First-principles data

(010)-oriented monoclinic HfO2 between two (001)-oriented TiN electrodes, N atom (bonded to 6 Ti at 2.08 to 2.20 Å; 3.0 Å from the defect's centre; 2.1 Å into the electrode from the electrode's outer plane) at an N vacancy (4.2 Å into the electrode from the electrode's outer plane) in a stack | r2SCAN (remark: one small model of the interface; the stack has a lower, rebuilt form) | ground-state QTAIM charge of N: -1.85 e
4H-SiC (P63mc), interstitial F, 4H polytype, charge +1, no free-carrier scattering, 1e20 defects/cm³, averaged over directions | r2SCAN + T-matrix and Boltzmann transport (remark: this method missed its lab check on dopants that give free carriers; the defect's scattering is probably a little low; rough, as an atom is too loosely held to be harmonic) | κ_lat(200 K): 429 W/m-K | κ_lat(400 K): 176 W/m-K | κ_lat(600 K): 115 W/m-K
zinc blende aluminum monophosphide (F-43m), Zn substitutional on Al (Zn(Al)), q = -1 | r2SCAN + T-matrix (remark: not checked against measurements; the defect's scattering is probably a little low; a charged defect's resonance can depend on the cell's size) | lowest phonon scattering resonance frequency (sharp or broad) from phase-shift analysis: 3.1 THz
the aqueous cleavage of the Si-Cl bond of Si(SiH3)3-Cl (a cluster model of silicon after a halogen's etch) by HF, 2 further explicit waters, etchant at 1 mol/L, associative path | B3LYP-D4/C-PCM (remark: this method missed its lab check) | ΔG(lower → upper point) at T = 25 °C using the barrier-determining pair from ωB97M-V: 78.0 kJ mol⁻¹